elemental silver (Ag) (#229) by DFT-LDA → electronic DOS in a window of about ±0.2 eV centered on the Fermi energy 0.279 states/eV per atom, mean Fermi velocity ⟨vF⟩ 13.76 10⁵ m/s
HfTaSi2 (P4/mmm) by DFT (r2SCAN) → enthalpy of formation -0.31 eV/atom
Cd4CuAs3 (#187) by vdW-DF-cx → computed VBM–CBM gap 0.00 eV
TiFeLa2S6 (#225) by RPBE → computed VBM–CBM gap 0.00 eV
TaSSe (#11) by DFT (r2SCAN) (remark: doubtful: it includes the strain energy of another functional's geometry) → energy relative to the ordered R3m structure -4.559 meV per atom
GaInAu4 (#5), in the unit cell of Au4InSn by DFT (PBEsol) → average nearest-neighbor distance 2.707 angstrom, mean Ga-site bond distance (CN = 12) 3.048 angstrom
PtCo2Fe (#10), shear strain of +2.25% between the [010] and [100] directions by CHGNet 0.3.0 (machine-learned potential) → strain energy 0.701 meV per atom, shear stress τ 0.826 GPa
Ga2ScYO6 (#14), -1% isotropic strain within the (001) plane by SevenNet-0 (machine-learned potential) → strain energy 1.798 meV per atom, mean biaxial stress (tension positive) -2.363 GPa
ZnNaP (#129), uniaxial ε_[001] = +3%, ε⊥ = 0 by HSE06@PBE → computed VBM–CBM gap 1.76 eV
Al2B2N3P (#25), P = 1 GPa by rev-vdW-DF2 → volume 12.2 Å³/atom
NiAs-type AlAs (P63/mmc) by MS2 → electronic DOS in a window of about ±0.2 eV centered on the Fermi energy 0.149 states/eV per atom
W4FeNiB4 (C2/m), -1.5% biaxial strain in the (100) plane by DFT (PBEsol) → volume 10.0 Å³/atom